Q: What does r2SCAN meta-GGA give for gallium on the tin site (Ga_Sn) (site 3 of 3) in Pb5Sn3S4Se4 (space group Pmm2) (substituted fraction x = 1/6)?
A: The theoretical energy separation between the highest filled and lowest empty states is 0.000 eV.

Task: estimate the HSE06 hybrid DFT result for neutral oxygen at an interstitial site (O_i) in InGa5P3As3 (space group Pmm2) (supercell size: 24 atoms, reference: pure elements) (remark: doubtful: it includes the strain energy of another functional's geometry).
Answer: energy of formation -1.3 eV

Task: estimate the r²SCAN+SOC result for the Ca2LaY (110) surface (space group P4mm) (7.9 Å thick film).
Answer: work function Φ 2.8 eV

Q: What does PBEsol+D3 give for the ordered Mg0.5Zn0.5S (11-20) surface (space group P3m1) (3.9 Å thick film)?
A: The E_vac − E_VBM is 6.5 eV.